DFT results

Compound  System  Method  Remark  Result
ZrO$_{2}$ (Pca2₁) doped with Ti at 6.25% of the cation sublattice  uniform cation-plane-crossing switching path through Pbcm (oxygen crosses), (001) film, ε$_{biax}$ = -1%, one quasirandom Zr$_{30}$Ti$_{2}$O$_{64}$ cell  LDA  not checked against measurements  polarization reversal barrier 115.3 meV per formula unit; E$_{reversed}$ − E$_{initial}$ (dopants fixed in place) 0.2 meV per formula unit; P$_{s}$ along c (ΔP/2) 65.8 μC/cm2
Mg-doped polar orthorhombic ZrO$_{2}$ (Pca2₁) with Mg on 3.12% of cation sites and charge-compensating vacancies on 1.56% of O sites  (001) film, ε$_{xx}$ = ε$_{yy}$ = +2%, single SQS cell (Zr$_{31}$MgO$_{63}$), lowest unconstrained switching pathway found, 32 f.u. switched  PBEsol  not checked against measurements; the path passes a structure below both polar states; its saddle is one of uniform reversal  polarization reversal barrier 16.3 meV per formula unit
polar orthorhombic (Pca21) HfO2 with Ca on 3.12% of the cation sites and compensating vacancies on 1.56% of the O sites  (111) film at +2% biaxial strain, one quasi-random Hf31CaO63 cell, lowest unconstrained path found for polarization reversal in 32 formula units  PBEsol  not checked against measurements; the path passes a structure below both polar states  polarization reversal barrier 25.4 meV per formula unit
ZrO$_{2}$:(Y,Nb) in the polar Pca2₁ phase, on 6.25% and 6.25% of cation sites respectively  (001) epitaxial film, biaxial strain of 0%, alloy modelled by one Zr$_{28}$Y$_{2}$Nb$_{2}$O$_{64}$ SQS, spatially uniform switching via a tetragonal structure  HSE06 on r2SCAN+rVV10 geometries  not checked against measurements  polarization reversal barrier 29.3 meV per formula unit
Hf$_{0.5}$Zr$_{0.5}$O$_{2}$:(Lu,Ta) in the polar Pca2₁ phase, on 12.5% and 12.5% of cation sites respectively  cell relaxed to zero stress, single Hf$_{12}$Zr$_{12}$Lu$_{4}$Ta$_{4}$O$_{64}$ SQS, all units switched together via the tetragonal structure  PBEsol  not checked against measurements  polarization reversal barrier 51.7 meV per formula unit; E$_{reversed}$ − E$_{initial}$ (dopants fixed in place) -2.1 meV per formula unit; P$_{s}$ along c (ΔP/2) 54.2 μC/cm2
HfO$_{2}$:(Y,Nb) in the polar Pca2₁ phase, on 3.12% and 3.12% of cation sites respectively  0 GPa, one Hf$_{30}$YNbO$_{64}$ quasirandom supercell, spatially uniform +P to −P switching, cross-plane oxygen motion through Pbcm  HSE06 on r2SCAN+rVV10 geometries  not checked against measurements  polarization reversal barrier 193.0 meV per formula unit
Sc-substituted wurtzite AlN (25% cation-site substitution)  biaxially strained (-1%) (0001) film, single Al$_{36}$Sc$_{12}$N$_{48}$ SQS, coherent polarization reversal through the layered hexagonal phase  PBEsol  not checked against measurements  polarization reversal barrier 312.2 meV per formula unit; E$_{reversed}$ − E$_{initial}$ (dopants fixed in place) 3.4 meV per formula unit
polar orthorhombic (Pca21) ZrO2 with Ge on 6.25% of the cation sites  (111) film at +2% biaxial strain, one quasi-random Zr30Ge2O64 cell, lowest unconstrained path found for polarization reversal in 32 formula units  PBEsol  not checked against measurements; the polar phase is strongly distorted; the path passes a structure below both polar states  polarization reversal barrier 2.2 meV per formula unit
Ca and Zr co-doped wurtzite GaN (16.7% and 16.7% of cation sites, respectively)  stress-free, one Ga$_{32}$Ca$_{8}$Zr$_{8}$N$_{48}$ SQS, homogeneous ferroelectric reversal along the path through the layered-hexagonal nonpolar reference  LDA  not checked against measurements  polarization reversal barrier 213.8 meV per formula unit; E$_{reversed}$ − E$_{initial}$ (dopants fixed in place) -4.2 meV per formula unit; P$_{s}$ along c (ΔP/2) 114.7 μC/cm2
Y-doped polar orthorhombic ZrO$_{2}$ (Pca2₁) with Y on 6.25% of cation sites and charge-compensating vacancies on 1.56% of O sites  (001) film, ε$_{xx}$ = ε$_{yy}$ = +1%, single SQS cell (Zr$_{30}$Y$_{2}$O$_{63}$), lowest unconstrained switching pathway found, 32 f.u. switched  r2SCAN  not checked against measurements  polarization reversal barrier 15.2 meV per formula unit
Ca and V co-doped wurtzite AlN (8.33% and 4.17% of cation sites, respectively)  zero stress, single Al$_{42}$Ca$_{4}$V$_{2}$N$_{48}$ SQS, lowest-energy unconstrained switching path found, 48 f.u. reversed  r2SCAN  not checked against measurements  polarization reversal barrier 62.6 meV per formula unit
Sr-substituted wurtzite Zn$_{0.67}$Mg$_{0.33}$O (8.33% cation-site substitution)  zero stress, single Zn$_{28}$Mg$_{16}$Sr$_{4}$O$_{48}$ SQS, lowest-energy unconstrained switching path found, 48 f.u. reversed  PBEsol  not checked against measurements  polarization reversal barrier 43.6 meV per formula unit